Simulation summary

Within r²SCAN with spin–orbit coupling, valence-band holes in Mg4P6ON12 [I-43m, #217] is found to have a S (900 K, doping 1e+18 cm⁻³) of 857 μV K⁻¹, a S (900 K, doping 1e+19 cm⁻³) of 659 μV K⁻¹, a S (900 K, doping 1e+20 cm⁻³) of 460 μV K⁻¹ and a S (900 K, doping 1e+21 cm⁻³) of 260 μV K⁻¹. lanthanum platinum boride (LaPt2B) [P6_222, #180] was studied in DFT-r2SCAN, where its ħω_p equals 2.7 eV, its rms Fermi velocity √⟨v_F²⟩ equals 0.44 ×10⁶ m/s, its ħω_ln equals 11 meV, its coupling-weighted RMS phonon energy equals 24 meV, its λ⟨ω²⟩ equals 180 meV² and its phonon energy at 50% of the integrated e-ph coupling strength λ equals 9.9 meV. Within DFT-r2SCAN, tungsten nitride (W2N) [P6_3/mmc, #194] is found to have a vibrational Helmholtz energy A_vib at 50 K of 53 meV/atom, a vibrational Helmholtz energy A_vib at 100 K of 51 meV/atom, a vibrational Helmholtz energy A_vib at 200 K of 38 meV/atom, a vibrational Helmholtz energy A_vib at 298 K of 17 meV/atom, a vibrational Helmholtz energy A_vib at 600 K of -86 meV/atom and a vibrational Helmholtz energy A_vib at 1000 K of -280 meV/atom. Within r²SCAN+rVV10 and r²SCAN, BSeF [R3m, #160] is found to have a stiffness coefficient c11 of 172 GPa, a stiffness coefficient c12 of 25.2 GPa, a stiffness coefficient c13 of 3.8 GPa, a stiffness coefficient c33 of 28.9 GPa, a stiffness coefficient c44 of 7.0 GPa and a stiffness coefficient c14 of -2.9 GPa.